Simulation summary

According to DFT-r2SCAN, the 102 O atoms in amorphous In-Ga-Zn oxide (In:Ga:Zn = 3:2:1) (defect-free, quenched sample 8) (remark: such values missed their lab check; a learned potential made the glass) has a site-averaged absolute value of C_Q for ¹⁷O (all O sites) of 3.71 MHz, an average absolute nuclear quadrupole coupling constant (C_Q) of ¹⁷O for the 51 sites with 3-fold metal coordination of 4.85 MHz and an average absolute nuclear quadrupole coupling constant (C_Q) of ¹⁷O for the 51 sites with 4-fold metal coordination of 2.58 MHz.